Al1 Co3 Nb2 [P4/mmm] by TM -> density of states N(E) averaged over approximately EF ± 0.2 eV 0.853 states/eV per atom